DFT results

zincblende aluminum monophosphide, As(Al), defect charge of +2 | hybrid DFT (HSE06) | d_As–P (4 nearest P) 2.35 Å | harmonic arsenic–phosphorus stretch constant for the 4 closest phosphorus atoms 6.6 eV/Å²
cubic indium monophosphide in F-43m, cubic, As(In), neutral charge state | DFT (r2SCAN) | d_As–P (4 nearest P) 2.55 Å | harmonic arsenic–phosphorus stretch constant for the 4 closest phosphorus atoms 2.7 eV/Å²